DFT results

Calculations on Cu2SnTe3 in Imm2 with optB86b-vdW yield an electronic density of states near the Fermi level (within about 0.2 eV) of 0.140 states/eV per atom.
Calculations on Cr2Mn in Cmcm (+1.6% biaxial strain in the (010) plane) with DFT (LDA) yield an electronic density of states near the Fermi level (within about 0.2 eV) of 1.318 states/eV per atom.